First-principles data

Within PBE0-D3(BJ) on r2SCAN+rVV10 geometries, the reaction Ge-S + H2S → Ge-SH + H-S of one molecule with one Ge-S bond in glassy GeS2 (representative scissile bond of 2.21 Å, attacked Ge center 4-fold coordinated by S, departing S 2-fold by Ge with a bond angle of 98°) (remark: a learned potential made the glass) is found to have a calculated gap of the cell at Γ (before the molecule comes) of 2.79 eV, a calculated gap of the cell at Γ (with the molecule beside it, before it reacts) of 2.69 eV, a calculated gap of the cell at Γ (at the transition state) of 2.77 eV and a calculated gap of the cell at Γ (in the product) of 2.74 eV.
Within r2SCAN+rVV10, the reaction Sr-O + H2 → Sr-H + H-O of one molecule with one Sr-O bond in amorphous SrTiO3 (at one 2.47 Å bond picked for a low product, with the attacked Sr bonded to 8 O, and the leaving O to 1 Ti and 2 Sr at angles of 102° and 117° to the bond) (remark: a learned potential made the glass; reducing the cations instead may be far more favourable; the attacked bond doesn't fully break; a higher saddle may lie on the way) is found to have a calculated gap of the cell at Γ (at the transition state) of 3.57 eV.
Within PBE0-D3(BJ) on r2SCAN+rVV10 geometries, the reaction Hf-O + CH3OH → Hf-OCH3 + H-O of one molecule with one Hf-O bond in amorphous HfSiO4 (at one 1.98 Å bond picked for a low transition state, with the attacked Hf bonded to 6 O, and the leaving O to 1 Si and 1 Hf at an angle of 142° to the bond) (remark: a learned potential made the glass; the attacked bond doesn't fully break; a higher saddle may lie on the way) is found to have a calculated gap of the cell at Γ (at the transition state) of 6.88 eV.
Within r2SCAN+rVV10, the reaction In-O + H2 → In-H + H-O of one molecule with one In-O bond in glassy InGaZnO4 (for cleavage of one typical In–O bond of length 2.26 Å, In center bound to 6 O, departing O bound to 2 Zn and 2 In, angles at O of 90°, 99° and 132° to the bond) (remark: a learned potential made the glass; reducing the cations instead may be far more favourable) is found to have a calculated gap of the cell at Γ (at the transition state) of 1.64 eV and a calculated gap of the cell at Γ (in the product) of 1.69 eV.
The reaction Ge-Se + H2 → Ge-H + H-Se of one molecule with one Ge-Se bond in glassy GeSe (one typical 2.4 Å bond, attacked Ge coordination: 2 Se + 2 Ge, leaving Se coordination: 2 Ge, angle at leaving Se: 96°) was studied in PBE0-D3(BJ) on r2SCAN+rVV10 geometries (remark: a learned potential made the glass), where its calculated gap of the cell at Γ (before the molecule comes) equals 1.97 eV, its calculated gap of the cell at Γ (with the molecule beside it, before it reacts) equals 1.97 eV, its calculated gap of the cell at Γ (at the transition state) equals 1.80 eV and its calculated gap of the cell at Γ (in the product) equals 1.99 eV.
The reaction Ti-O + NH3 → Ti-NH2 + H-O of one molecule with one Ti-O bond in amorphous TiSi2O6 (at one 1.82 Å bond picked for a low transition state, with the attacked Ti bonded to 6 O, and the leaving O to 1 Si and 1 Ti at an angle of 140° to the bond) was studied in PBE0-D3(BJ) on r2SCAN+rVV10 geometries (remark: a learned potential made the glass), where its calculated gap of the cell at Γ (before the molecule comes) equals 5.79 eV and its calculated gap of the cell at Γ (with the molecule beside it, before it reacts) equals 5.57 eV.
Within PBE0-D3(BJ) on r2SCAN+rVV10 geometries, the reaction Si-O + HF → Si-F + H-O of one molecule with one Si-O bond in amorphous La2Si2O7 (at one 1.61 Å bond picked for a low transition state, with the attacked Si bonded to 4 O, and the leaving O to 1 Si and 2 La at angles of 121° and 125° to the bond) (remark: a learned potential made the glass) is found to have a calculated gap of the cell at Γ (before the molecule comes) of 6.96 eV and a calculated gap of the cell at Γ (with the molecule beside it, before it reacts) of 7.03 eV.
The reaction Sc-O + HF → Sc-F + H-O of one molecule with one Sc-O bond in glassy Sc2O3 (for a single typical 2.03 Å bond, target Sc 6-fold coordinated by O, leaving O 4-fold by Sc at 92°, 98° and 119° to the bond) was studied in PBE0-D3(BJ) on r2SCAN+rVV10 geometries (remark: a learned potential made the glass; the molecule falls apart with no barrier; the attacked bond doesn't fully break), where its calculated gap of the cell at Γ (in the product) equals 5.99 eV.
The reaction Si-O + H2S → Si-SH + H-O of one molecule with one Si-O bond in carbon-doped oxide (SiCOH) with one CH3 for every three Si (amorphous Si30C10O55H30 model) (representative scissile bond of 1.62 Å, attacked Si center 4-fold coordinated by O, departing O 2-fold by Si with a bond angle of 137°) was studied in r2SCAN+rVV10 (remark: the glass is a bond-switching model; the attacked bond doesn't fully break), where its calculated gap of the cell at Γ (at the transition state) equals 4.87 eV and its calculated gap of the cell at Γ (in the product) equals 4.66 eV.
Within PBE0-D3(BJ) on r2SCAN+rVV10 geometries, the reaction Mg-O + HF → Mg-F + H-O of one molecule with one Mg-O bond in amorphous CaMgSi2O6 (at one 1.91 Å bond picked for a low product, with the attacked Mg bonded to 5 O, and the leaving O to 1 Si, 1 Mg and 1 Ca at angles of 98° and 123° to the bond) (remark: a learned potential made the glass; the molecule falls apart with no barrier; the attacked bond doesn't fully break) is found to have a calculated gap of the cell at Γ (in the product) of 6.52 eV.